First-principles data

Q: What does DFT-HSE06 give for a neutral Pd vacancy (14-fold site) in Y2Pd6B (space group P4/mmm) (36-atom cell)?
A: The density of electronic states g(E) within roughly 0.4 eV on either side of the Fermi level is 0.219 states/eV per atom.

Task: estimate the PET-OMat-S (machine-learned potential) result for germanium substituting for silicon in Ni6BSi2 (space group P31m) (1 out of 6).
Answer: ΔE_sub 0.79 eV

Task: estimate the DD-RSH-CAM result for a neutral sulfur antisite on the germanium site in Sr4GeS5 (space group I4) (40-atom supercell).
Answer: calculated largest eigenvalue gap in the neighborhood of the Fermi level 2.994 eV and calculated occupied-unoccupied gap 2.994 eV

Task: estimate the PBEsol+SOC result for the (10-11) surface of Y3Se2 (space group R-3c) (14.2 Å film).
Answer: density of electronic states g(E) within roughly 0.2 eV on either side of the Fermi level 0.785 states/eV per atom

Task: estimate the DFT-HSE06 result for Y5Sc4Rh4 (space group I4/m).
Answer: density of electronic states g(E) within roughly 0.4 eV on either side of the Fermi level 0.711 states/eV per atom

Q: What does SG4 give for the (100) surface of RbLiWO4 (space group I-4) (14.4 Å film)?
A: The E_vac − E_VBM is 6.59 eV.

Q: What does DFT-r2SCAN give for a neutral vacant gallium site in Hf2GaN (space group R3m) (28 atoms per supercell, pure elements as reference)?
A: The energy of formation is 3.11 eV.

Q: What does DFT-HSE06 give for a thin (101)-oriented layer of Ta5W4Zn (approximately 13 Å thick, {510} in cubic notation, with niobium replacing the outermost tantalum)?
A: The density of electronic states g(E) within roughly 0.2 eV on either side of the Fermi level is 0.529 states/eV per atom.